First-principles data

[B3LYP-D4/C-PCM with no outer waters] aqueous [Ga(C3H10N2)(H2O)4]³⁺, octahedral, singlet, ligand bound by 2 amine N; ligand, in any protonation state: 1,3-diaminopropane: largest harmonic wavenumber = 3792 cm^-1
[B3LYP-D4/C-PCM with no outer waters] aqueous [Co(C2H3O2)(OH)(H2O)4], octahedral, quartet, ligand bound by 1 carboxyl O; ligand, in any protonation state: acetate: largest harmonic wavenumber = 3834 cm^-1
[B3LYP-D4/C-PCM with no outer waters] [Fe(CN)(H2O)5]²⁺(aq), octahedral, sextet, ligand bound by 1 C; ligand, in any protonation state: cyanide: largest harmonic wavenumber = 3805 cm^-1
[B3LYP-D4/C-PCM with no outer waters] aqueous species AuCl3²⁻, trigonal planar, singlet: largest harmonic wavenumber = 217 cm^-1
[B3LYP-D4/C-PCM with no outer waters] [Hf(C2H5O7P2)(OH)(H2O)3]⁰(aq), pentagonal bipyramidal, singlet, ligand bound by 3 phosphoryl O, protonated at alcohol O and phosphoryl O; ligand, in any protonation state: 1-hydroxyethane-1,1-diphosphonate: largest harmonic wavenumber = 3908 cm^-1
[B3LYP-D4/C-PCM with no outer waters] [Cd(C3H4N2)(H2O)5]²⁺(aq), octahedral, singlet, ligand bound by 1 ring N, protonated at ring N; ligand, in any protonation state: pyrazole: largest harmonic wavenumber = 3830 cm^-1
[B3LYP-D4/C-PCM with no outer waters] [Ru(C2H4NO2)(H2O)4]²⁺(aq), octahedral, doublet, ligand bound by 1 O on N and 1 carbonyl O, protonated at amide N; ligand, in any protonation state: acetohydroxamate: largest harmonic wavenumber = 3793 cm^-1
[B3LYP-D4/C-PCM with no outer waters] [Fe(NH2OH)(H2O)5]³⁺ in aqueous solution, octahedral, sextet, ligand bound by 1 O on N, protonated at amine N; ligand, in any protonation state: hydroxylamine: largest harmonic wavenumber = 3800 cm^-1
[B3LYP-D4/C-PCM with no outer waters] [Bi(NH3)3(H2O)3]³⁺ in aqueous solution, roughly octahedral, singlet: largest harmonic wavenumber = 3823 cm^-1
[B3LYP-D4/C-PCM with no outer waters] [In(H2PO4)(H2O)5]²⁺(aq), octahedral, singlet, ligand bound by 1 phosphoryl O, protonated at phosphoryl O ×2; ligand, in any protonation state: phosphate: largest harmonic wavenumber = 3794 cm^-1
[B3LYP-D4/C-PCM with no outer waters] [In(H2PO2)(H2O)5]²⁺(aq), octahedral, singlet, ligand bound by 1 O; ligand, in any protonation state: hypophosphite: largest harmonic wavenumber = 3793 cm^-1
[B3LYP-D4/C-PCM with no outer waters] aqueous [Pd(C2H3O2)(H2O)3]⁺ ion, square planar, singlet, ligand bound by 1 carboxyl O; ligand, in any protonation state: acetate: largest harmonic wavenumber = 3779 cm^-1
[B3LYP-D4/C-PCM with no outer waters] [Zr(OH)(H2O)6]³⁺ in aqueous solution, seven-coordinate pentagonal bipyramid, singlet spin state: largest harmonic wavenumber = 3849 cm^-1
[B3LYP-D4/C-PCM with no outer waters] [Zr(C2H4NO2)(OH)3(H2O)]⁰(aq), distorted octahedral, singlet, ligand bound by 1 amine N and 1 carboxyl O; ligand, in any protonation state: glycinate: largest harmonic wavenumber = 3846 cm^-1
[B3LYP-D4/C-PCM with no outer waters] [Ti(C5H7NO4)(OH)2(H2O)]⁰(aq), distorted octahedral, singlet, ligand bound by 1 amine N and 2 carboxyl O; ligand, in any protonation state: L-glutamate: largest harmonic wavenumber = 3805 cm^-1
[B3LYP-D4/C-PCM with no outer waters] aqueous [Ni(C3H4N2)(OH)(H2O)4]⁺, octahedral, triplet, ligand bound by 1 ring N, protonated at ring N; ligand, in any protonation state: pyrazole: largest harmonic wavenumber = 3831 cm^-1
[B3LYP-D4/C-PCM with no outer waters] H2PO2⁻ in water, singlet; ligand, in any protonation state: hypophosphite: largest harmonic wavenumber = 2377 cm^-1
[B3LYP-D4/C-PCM with no outer waters] aqueous [CrF2(H2O)3], square pyramidal, quintet: largest harmonic wavenumber = 3841 cm^-1
[B3LYP-D4/C-PCM with no outer waters] aqueous [VO2F(OH)]⁻, tetrahedral, singlet: largest harmonic wavenumber = 3773 cm^-1
[B3LYP-D4/C-PCM with no outer waters] [Fe(C5H7O2)(H2O)4]²⁺(aq), octahedral, sextet, ligand bound by 2 carbonyl O; ligand, in any protonation state: acetylacetonate: largest harmonic wavenumber = 3814 cm^-1
[B3LYP-D4/C-PCM with no outer waters] [Zr(C2H3O2)(OH)3(H2O)2]⁰(aq), distorted octahedral, singlet, ligand bound by 1 carboxyl O; ligand, in any protonation state: acetate: largest harmonic wavenumber = 3838 cm^-1
[B3LYP-D4/C-PCM with no outer waters] aqueous [Fe(C2H4NO2)2(H2O)2]⁺ ion, octahedral, sextet, ligand bound by 2 amine N and 2 carboxyl O; ligand, in any protonation state: glycinate: largest harmonic wavenumber = 3808 cm^-1
[B3LYP-D4/C-PCM with no outer waters] aqueous [Ni(NH3)2(OH)(H2O)3]⁺, octahedral, triplet: largest harmonic wavenumber = 3826 cm^-1
[B3LYP-D4/C-PCM with no outer waters] aqueous [In(C6H12NO4)(H2O)3]²⁺, capped octahedral, singlet, ligand bound by 2 alcohol OH, 1 amine N and 1 carboxyl O, protonated at coordinated alcohol O ×2; ligand, in any protonation state: bicinate: largest harmonic wavenumber = 3813 cm^-1
[B3LYP-D4/C-PCM with no outer waters] [CrO3(OH)]⁻ anion in water, singlet, tetrahedral structure: largest harmonic wavenumber = 3746 cm^-1
[B3LYP-D4/C-PCM with no outer waters] aqueous [VF2(H2O)4]⁺ ion, spin-1 octahedral complex: largest harmonic wavenumber = 3816 cm^-1
[B3LYP-D4/C-PCM with no outer waters] [Co(H3SiO4)2(H2O)4]⁰(aq), octahedral, quartet, ligand bound by 2 O, protonated at O ×6; ligand, in any protonation state: silicate: largest harmonic wavenumber = 3832 cm^-1
[B3LYP-D4/C-PCM with no outer waters] [Co(C3H2O4)(H2O)4]⁰(aq), octahedral, quartet, ligand bound by 2 carboxyl O; ligand, in any protonation state: malonate: largest harmonic wavenumber = 3832 cm^-1
[B3LYP-D4/C-PCM with no outer waters] [InCl4(H2O)2]⁻ anion in water, singlet with a distorted octahedral ligand arrangement: largest harmonic wavenumber = 3814 cm^-1
[B3LYP-D4/C-PCM with no outer waters] aqueous [Ga(C2H6O7P2)(H2O)4]⁺ ion, octahedral, singlet, ligand bound by 2 phosphoryl O, protonated at alcohol O and phosphoryl O ×2; ligand, in any protonation state: 1-hydroxyethane-1,1-diphosphonate: largest harmonic wavenumber = 3794 cm^-1
[B3LYP-D4/C-PCM with no outer waters] [Ti(C3H4O3)(OH)2(H2O)2]⁰(aq), distorted octahedral, singlet, ligand bound by 1 alcohol O and 1 carboxyl O; ligand, in any protonation state: L-lactate: largest harmonic wavenumber = 3827 cm^-1
[B3LYP-D4/C-PCM with no outer waters] C5H10NO2⁺ in water, singlet, protonated at amine N and carboxyl O; ligand, in any protonation state: L-prolinate: largest harmonic wavenumber = 3685 cm^-1